Computed values

bare Mo(110) versus hydroxylated monoclinic HfO2(-111), with 2.3 terminal OH and 2.3 bridging OH per nm², initial uptake of MoF6 with no inhibitor, precursor at 10 Pa by transition-state theory on rev-vdW-DF2//r2SCAN+rVV10 (no better than guessing on published processes) (remark: this method missed its lab check on sticking probabilities; first steps on ideal surfaces, not a film's selectivity; the reference surface relaxed to a lower form; this approach missed its lab check on selectivity; uptake on Mo(110) may be too high; uptake on crystalline HfO2 may be too high) → log10 of the uptake rate on Mo(110) over that on crystalline HfO2 (250 °C) 0.0, log10 of the uptake rate on Mo(110) over that on crystalline HfO2 (400 °C) 0.0, log10 of the uptake rate on Mo(110) over that on crystalline HfO2 (550 °C) 0.0